First-principles data

Task: estimate the PBEsol result for Zn7P (space group Fm-3m).
Answer: V/N 14 A^3/atom